| compound | symmetry | system | theory | remark | result |
|---|---|---|---|---|---|
| c-silicon | - | defect pair of selenium on a lattice site and the oxygen interstitial, net spin 1 μB at charge +1 and 0 μB at charge 0 | DD-r2SCAN | such values missed their lab check | reorganization energy in charge state +1, from the optimized geometry of charge state 0 0.02 eV; Huang–Rhys factor for lattice relaxation after the charge-state change 0 → +1, evaluated in charge state +1 0.75; effective mode energy in charge state +1, one-dimensional +1/0 configuration coordinate 29 meV; reorganization energy in charge state 0, from the optimized geometry of charge state +1 0.02 eV; Huang–Rhys factor for lattice relaxation after the charge-state change +1 → 0, evaluated in charge state 0 0.73; effective mode energy in charge state 0, one-dimensional +1/0 configuration coordinate 28 meV |
| amorphous SiO2 with 4.1 OH per nm² | - | band of the twist of CH2 bonded to C and N (mixed with the rock of CH3 bonded to C; 3 modes per cell) at the reacting site after the step O-H* + Hf(NEtMe)4 → O-Hf(NEtMe)3* + HNEtMe, 1.5 nm² cell | r2SCAN+rVV10 | such values missed their lab check in r2SCAN+rVV10; one small patch, and a learned potential made the glass; the product may have lower forms | ω_harm (lowest mode of the band) 1288 1/cm; upper end of the band's harmonic frequency range 1329 1/cm |
| monoclinic HfO2 | P21/c | Nb on Hf's site, charge +1 | r2SCAN | - | Nb–O distance (7th nearest O atom) 2.23 Å; spring constant along the line from niobium to the 7th closest oxygen atom -1.3 eV/Å² |
| IGZO | P2/m, No. 10 | indium vacancy, with its cations ordered, on the In site with 6 O neighbours at a mean 2.19 Å, net spin 1 μB at charge -2 and 0 μB at charge -3 | HSE06 | the carrier changes its orbital on the way; such barriers missed their lab check, and real ones can be far lower | classical activation energy for electron capture at charge -2, from the CC diagram 0.02 eV; nonradiative electron capture barrier in the Marcus approximation, charge state -2 before capture 0.06 eV; ΔEb for h⁺ capture (Marcus), initial charge state -3 0.04 eV |
| Ru(0001) surface carrying 4.0 adsorbed hydrogen atoms per nm², with no termination before adsorption | - | reaction 1/2 H2(g) → H(surface), 0.76 nm² cell | rev-vdW-DF2//r2SCAN+rVV10 | r2SCAN+rVV10 missed its lab check | mean differential reaction energy over the range from zero to this coverage -0.61 eV; incremental reaction energy, averaged from 1.3 per nm² up to this coverage -0.62 eV |
| amorphous indium-zinc oxide (1:3 In:Zn) | - | H atom (of a hydroxyl; nearest O at 0.969 and 2.31 Å; its O has Zn at 1.98 Å (which has 4 O), Zn at 2.05 Å (4 O), Zn at 2.21 Å (4 O)) at interstitial H (charge +1; as a hydroxyl; nearest metals Zn at 2.4 Å, Zn at 2.4 Å, Zn at 2.5 Å, Zn at 2.9 Å and Zn at 2.9 Å) | LAK on r2SCAN geometries | such values missed their lab check, which had only other elements; a learned potential made the glass | quadrupolar coupling C_Q(²H) 0.293 MHz; asymmetry ηQ of the quadrupole coupling tensor 0.06 |
| diamond-cubic germanium | Fd-3m, No. 227 | defect pair of tellurium on a lattice site and a lattice vacancy, in the lowest form on its migration path | r2SCAN | this method missed its lab check | lowest diagonal component of the elastic dipole tensor in its principal axes, for charge state -2 and a Fermi level at the valence band edge (positive if it swells the crystal) -3.8 eV; intermediate principal value of the elastic dipole tensor (positive = expansive) for charge state -2, Fermi level at the VBM -2.0 eV; largest principal value of the elastic dipole tensor in charge state -2 with the Fermi level at the VBM (positive for lattice expansion) -2.0 eV |
| amorphous In-Ga oxide (In:Ga = 1:1) | - | O atom (of a hydroxyl; neighbours Ga at 2.13 Å (which has 5 O), In at 2.24 Å (5 O), In at 2.36 Å (6 O), In at 2.57 Å (6 O); H at 1.011 Å; 1.01 Å from the defect) at interstitial H (charge -1; as a hydroxyl; nearest metals Ga at 2.5 Å, In at 2.6 Å, In at 2.8 Å, In at 2.9 Å and In at 3.0 Å) | r2SCAN | such values missed their lab check; a learned potential made the glass; metals trap two of the electrons, and in HSE06 such forms are almost never as stable as charge +1; includes a lasting rearrangement of the glass | ¹⁷O quadrupolar coupling constant C_Q -4.19 MHz; asymmetry ηQ of the quadrupole coupling tensor 0.63 |